Calculated properties

## Ge$_{4}$Se$_{3}$S in P$\bar{1}$, no. 2, Sn-for-S substitution (Sn$_{\mathrm{S}}$), alloy with ordered site occupancies
r²SCAN+rVV10 results
QTAIM charge of the Sn atom with the defect in the +4 charge state: 0.77 e
QTAIM charge of the Sn atom with the defect in the +2 charge state: 0.59 e
QTAIM charge of the Sn atom with the defect in the 0 charge state: 0.24 e
QTAIM charge of the Sn atom with the defect in the -1 charge state: 0.10 e
QTAIM charge of the Sn atom with the defect in the -2 charge state: 0.03 e

## stibnite antimony sulfide in Pnma, no. 62, Sn-for-Sb substitution (Sn$_{\mathrm{Sb}}$), at the 4c position, 5 × S at ⟨d⟩ = 2.70 Å
r²SCAN+rVV10 results
QTAIM charge of the Sn atom with the defect in the +1 charge state: 1.61 e
QTAIM charge of the Sn atom with the defect in the -1 charge state: 1.10 e

## Al$_{4}$Sb$_{3}$As in P$\bar{4}$3m, no. 215, Sn-for-Sb substitution (Sn$_{\mathrm{Sb}}$), alloy with ordered site occupancies
r²SCAN+rVV10 results
QTAIM charge of the Sn atom with the defect in the 0 charge state: -1.63 e
QTAIM charge of the Sn atom with the defect in the -1 charge state: -1.96 e

## bare (110) surface of rutile SnO$_{2}$, top Sn atom (originally bonded to 5 O) carrying 3 dmae (the surface has 3 H on its O atoms; dmae = 2-dimethylaminoethoxide), surface area of 1.29 nm² per cell
r²SCAN+rVV10 results
remark: a state may be metastable; crowded by its periodic images; sensitive to the slab's thickness
QTAIM charge of the Sn atom: 2.51 e
total Bader charge on the ligands: -1.61 e
outward atomic displacement of Sn: 2.48 Å
shortest tin–surface bond length: 2.11 Å
number of remaining Sn–surface bonds: 3